First-principles data

According to DFT-PBEsol, hexagonal In$_{5}$PtY$_{3}$ (P$\bar{6}$2m, no. 189) (remark: without LO-TO splitting) has a top zone-centre optical mode of 171 1/cm.
According to PET-OMAD-S (machine-learned potential), Ga4AlP4As (I-4m2) (remark: without LO-TO splitting) has a top zone-centre optical mode of 444 1/cm.